HSE06 gives ZrSiC2 [P3m1] (P3m1 site ordering, fraction of unlike pairs = 12%) a computed E_gap of 1.21 eV. SCAN gives Li2NCl [P-6m2] (remark: doubtful: it includes the strain energy of another functional's geometry) an E_f of -1.20 eV atom⁻¹. r²SCAN gives BiSbTe3 [R3m] an E_f of 0.04 eV atom⁻¹. LDA gives ordered PbS0.25Se0.75 [Pmm2] (space group Pmm2 prior to optimization) (remark: without LO-TO splitting) a top zone-centre optical mode of 176 1/cm. EAM (force field) gives Co2PtPd [P4/mmm] (remark: without LO-TO splitting) a top zone-centre optical mode of 253 1/cm. r²SCAN predicts that InGaAlP3 [P63mc] has a calculated density of 3.808 g/cc, a nearest-neighbor distance averaged over all atoms of 2.396 angstrom, a length of lattice vector a of 3.955 angstrom, a cell parameter along the c axis of 19.60 angstrom and an average of the 4 shortest interatomic distances from the P site of 2.433 angstrom. PET-MAD-S 1.6 (machine-learned potential) gives RuNi [R-3m] (+0.75% biaxial strain in the (0001) plane) a cell volume per atom of 12.2 Å³ per atom. mBJ predicts that K5SnAs3 [P21/c] ((001) biaxial strain, ε = +1%) has a computed E_gap of 1.80 eV.